DFT results

- V_O in TaN(001)/a-SiO₂/TaN(001) with 4.0 additional O/nm², in amorphous SiO₂, 3.9 Å from the outermost electrode layer at interface 1, site with 2 Si nearest neighbours, areal density 8.0×10¹³ cm⁻²: LAK (remark: one site in one model; in the electrode's N vacancy, the O ends in a void beside the site; not checked against measurements) E_scav(O), this site → interstitial in the electrode interior (negative = exothermic) 3.17 eV, E_scav(O), this site → pre-existing V_N in the electrode (negative = exothermic) 3.49 eV